{"compound": "In2HgS2", "space_group": "P-3m1, trigonal", "method": "r2SCAN+rVV10", "energy of formation [eV/atom]": -0.52}
{"compound": "CdMg2La", "space_group": "Fm-3m, cubic", "method": "PBE", "energy of formation [eV/atom]": -0.19}
{"compound": "PdCl2", "space_group": "C2/m, monoclinic", "method": "r2SCAN+rVV10", "energy of formation [eV/atom]": -0.67, "lab value": "PdCl2 (hexagonal): formation enthalpy = -173.2 kJ/mol (298 K)"}
{"compound": "RuYAsO", "space_group": "P4/nmm, tetragonal", "method": "PBEsol", "energy of formation [eV/atom]": -1.91}
{"compound": "Ti4Ru5Sb2", "space_group": "P-3m1", "method": "r2SCAN", "energy of formation [eV/atom]": -0.60}
{"compound": "Mg2PaN3", "space_group": "C2/m", "method": "r2SCAN", "energy of formation [eV/atom]": -1.38}
{"compound": "GaInCu2S4", "space_group": "I-4, tetragonal", "method": "r2SCAN", "energy of formation [eV/atom]": -0.68}
{"compound": "NiCa4BN4", "space_group": "P4/mmm, tetragonal", "method": "r2SCAN", "energy of formation [eV/atom]": -1.08}
{"compound": "Li2Te", "space_group": "Pnma, orthorhombic", "method": "r2SCAN", "energy of formation [eV/atom]": -1.15, "lab value": "Li2Te (Fm-3m): formation enthalpy = -85 kcal/mol (298 K)"}
{"compound": "α-GeTe", "method": "r2SCAN+D4", "energy of formation [eV/atom]": -0.04, "lab value": "formation enthalpy = -7.8 kcal/mol (298 K)"}
{"compound": "2H-WSeS", "space_group": "P6_3mc, hexagonal", "method": "r2SCAN+D4", "energy of formation [eV/atom]": -0.76}
{"compound": "CrB-type ScSi", "method": "r2SCAN", "energy of formation [eV/atom]": -0.87}
{"compound": "La2IO6Cl", "space_group": "P21/c", "method": "r2SCAN", "energy of formation [eV/atom]": -2.18}
{"compound": "NaZn4P3", "space_group": "R-3m", "method": "r2SCAN", "energy of formation [eV/atom]": -0.39}
{"compound": "NiCsF5", "space_group": "Immm, orthorhombic", "method": "r2SCAN+rVV10", "energy of formation [eV/atom]": -2.15}
{"compound": "GaZn2Te2SeI", "space_group": "Cm, monoclinic", "method": "r2SCAN", "energy of formation [eV/atom]": -0.61}